DFT results

Task: estimate the DFT (r2SCAN) result for Pt₂TlSb in P6̄m2.
Answer: electrical resistivity at 300 K 12 micro-ohm cm